First-principles data

formula & symmetry & system & functional & remark & result & experiment \\
\hline
BaMoO3 & P4/mmm, No. 123 & - & r²SCAN+U & - & theoretical band gap 0.88 eV & - \\
Co2Sb2Se5 & Pmn21 & - & r²SCAN+rVV10 & the magnetic order is undecided & net magnetic moment 0.10 μB/atom & - \\
Ni4Al6O15(BO3) & Pm & - & DFT (r2SCAN) & - & formation energy -2.21 eV/atom & - \\
Sc3Ti2Co2Pd13 & P4/mmm & double counting: fixed, bands: r2scan, kelvin: 600 & r²SCAN+DMFT at 600 K with a fixed double counting, paramagnetic & - & paramagnet's gap by DMFT 0.0 eV & - \\
As4CrV3Zr4 & P4/mmm, No. 123 & (112) facet & DFT (r2SCAN) & - & work function 3.77 eV & - \\
Ca2Gd2O5 & C2/m, No. 12 & - & DFT (r2SCAN) & the magnetic order is undecided & largest atomic moment 6.86 μB; magnetisation 0.00 T; lead of parallel spins over the best other order -2 meV per magnetic atom & - \\
AgInS2 & R-3m, No. 166 & - & DFT (r2SCAN) & - & density 5.96 g/cm³; energy above competing phases 47 meV/atom & AgInS2 (chalcopyrite, I-42d): density 4.97 g/cm³ \\
ordered W4.75Mo0.25Si & P4/mmm, No. 123 & - & DFT (r2SCAN) & - & formation energy -0.10 eV/atom & - \\